Computed values

| compound | system | functional | remark | A_iso(⁷⁵As) [MHz] | ⁷⁵As anisotropic HFCC (A∥ − A_iso)/2 [MHz] |
|---|---|---|---|---|---|
| zinc-blende GaAs | Si substituting for Ga adjacent to a Ga vacancy, charge -1, spin 1/2, about C1 symmetry, nucleus: As with 4 Ga at 2.45 to 2.48 Å, 4.08 Å from the atom with the most spin | PBEsol on HSE06 geometries | the isotropic part lacks core polarization; in a test radical the isotropic part was over 25% off the all-electron value | 15.7 | 15.3 |